Calculated properties

Formula	Case	Theory	Remark	Result
gaseous BCl2(NEtMe)	name: dichloro(ethylmethylamino)borane	ωB97M-V//ωB97X-D3(BJ)	not checked against measurements; the ion is at best metastable	anion vertical electron detachment energy (VEDE) 0.57 eV
a-In–Ga–Zn–O with cation ratio In:Ga:Zn = 4:1:1	O atom (bonded to 3 In and 1 Zn; 2.64 Å from the defect) at interstitial H (charge -1; as H on metal; nearest metals In at 1.9 Å, In at 2.2 Å, In at 2.5 Å, In at 2.6 Å and Zn at 3.2 Å)	HSE06 on r2SCAN geometries	such values missed their lab check; a learned potential made the glass; usually not the lowest form at this charge; includes a lasting rearrangement of the glass	C_Q (e²qQ/h) of ¹⁷O 3.36 MHz
the reaction CH3N* → CH2N* + H* on Hf/N-terminated HfN(100)	-	r2SCAN+rVV10//rev-vdW-DF2	not checked against measurements; the program warned about an electronic state	reaction energy for separately adsorbed reactants and products 0.07 eV
F interstitial in an amorphous In-Zn mixed oxide (In:Zn = 5:1 by moles of metal)	fluoride site in the -1 state, F bound to 3 In (2.19, 2.25, 2.34 Å), EF at the CB edge, vs. ½F2	HSE06 (relaxed in HSE06)	a learned potential made the glass; not checked against measurements; one site in one model	formation energy in charge state -1 -2.64 eV